Simulation summary

With r2SCAN+D3(BJ), we obtain for MgTi2Au3 (space group P4/mmm) a net magnetic moment μ of 0.33 μB per atom.

With r2SCAN+rVV10, we obtain for triclinic Hg2MnZnS2Se2 (space group P1) (+3% (001) biaxial strain, out-of-plane dimension fixed) a net magnetic moment μ of 0.00 μB per atom.

With SCAN, we obtain for BaIrCl6 (space group R-3m) a net magnetic moment μ of 0.13 μB per atom.

Calculations on NbMn4Al (space group F-43m) with DFT-LDA yield a net magnetic moment μ of 0.00 μB per atom.

With HSE, we obtain for NaMnSb (space group P4/nmm) (-1% uniaxial strain along [100]) a net magnetic moment μ of 0.00 μB per atom.

With GGA-PBEsol, we obtain for corundum-type vanadium sesquioxide (uniaxial [0001] strain of +1.6%) a net magnetic moment μ of 0.44 μB per atom.

With r2SCAN+D3(BJ)-ATM, we obtain for triclinic Cs3CuF6 (space group P-1) (pressure: 2 GPa) a net magnetic moment μ of 0.20 μB per atom.

Calculations on rhombohedral BaCrF6 (space group R-3m) (under biaxial strain of +0.5% in the (0001) plane) with GGA-PBEsol yield a net magnetic moment μ of 0.25 μB per atom.

With HSE, we obtain for trigonal SrCuO6I (space group P312) (uniaxial [1-100] strain of -0.75%) (remark: doubtful: two programs disagree under PBEsol) a net magnetic moment μ of 0.22 μB per atom.

With vdW-DF2, we obtain for spinel nickel germanate a net magnetic moment μ of 0.57 μB per atom.

Calculations on triclinic iron tetranitride (FeN4) (space group P-1) (under biaxial strain of -3% in the (001) plane) with vdW-DF yield a net magnetic moment μ of 0.02 μB per atom.

With HSE, we obtain for LaTi2InC (space group P4/mmm) (on the lattice of LaTi2AlC) a net magnetic moment μ of 0.42 μB per atom.